First-principles data

orthorhombic tungsten molybdenum oxide WMoO4 [Cmmm]
functional: harmonic phonons (r2SCAN+U, with PBEsol+U's Born charges)
lowest q = 0 optical phonon wavenumber at the r2SCAN+U level (negative for an unstable mode): 84 1/cm
highest Γ-point phonon frequency without LO-TO splitting (r2SCAN+U): 772 1/cm
lowest phonon frequency at cell-doubling wave vectors (r2SCAN+U, negative if imaginary): 46 1/cm
r2SCAN+U most negative phonon frequency (0 if no imaginary modes): 0 1/cm
phonon ω_max (r2SCAN+U): 783 1/cm
average phonon frequency (r2SCAN+U): 383 1/cm

monoclinic calcium tungsten oxide Ca2WO5 [P21/c]
functional: r2SCAN+U, harmonic
lowest q = 0 optical phonon wavenumber at the r2SCAN+U level (negative for an unstable mode): -88 1/cm
highest Γ-point phonon frequency without LO-TO splitting (r2SCAN+U): 877 1/cm
lowest phonon frequency at cell-doubling wave vectors (r2SCAN+U, negative if imaginary): -74 1/cm
r2SCAN+U most negative phonon frequency (0 if no imaginary modes): -88 1/cm
phonon ω_max (r2SCAN+U): 878 1/cm

SrNi2V2O8 [I41cd]
functional: harmonic phonons (r2SCAN+U, with PBEsol+U's Born charges)
lowest q = 0 optical phonon wavenumber at the r2SCAN+U level (negative for an unstable mode): 53 1/cm
highest Γ-point phonon frequency without LO-TO splitting (r2SCAN+U): 934 1/cm
lowest phonon frequency at cell-doubling wave vectors (r2SCAN+U, negative if imaginary): 49 1/cm
r2SCAN+U most negative phonon frequency (0 if no imaginary modes): 0 1/cm
phonon ω_max (r2SCAN+U): 934 1/cm
average phonon frequency (r2SCAN+U): 378 1/cm

rhombohedral vanadium molybdenum oxide V3MoO6 [R3]
functional: harmonic phonons (r2SCAN+U, with PBEsol+U's Born charges)
lowest q = 0 optical phonon wavenumber at the r2SCAN+U level (negative for an unstable mode): 205 1/cm
highest Γ-point phonon frequency without LO-TO splitting (r2SCAN+U): 655 1/cm
lowest phonon frequency at cell-doubling wave vectors (r2SCAN+U, negative if imaginary): 79 1/cm
phonon ω_max (r2SCAN+U): 671 1/cm
average phonon frequency (r2SCAN+U): 368 1/cm
ω_upper/ω_lower of the lowest-lying phonon gap (r2SCAN+U, 1 if none): 1.02

orthorhombic lithium iron oxide Li3FeO3 [Pnma]
functional: harmonic phonons (r2SCAN+U, with PBEsol+U's Born charges)
lowest q = 0 optical phonon wavenumber at the r2SCAN+U level (negative for an unstable mode): 111 1/cm
highest Γ-point phonon frequency without LO-TO splitting (r2SCAN+U): 739 1/cm
lowest phonon frequency at cell-doubling wave vectors (r2SCAN+U, negative if imaginary): 81 1/cm
r2SCAN+U most negative phonon frequency (0 if no imaginary modes): 0 1/cm
phonon ω_max (r2SCAN+U): 762 1/cm
average phonon frequency (r2SCAN+U): 394 1/cm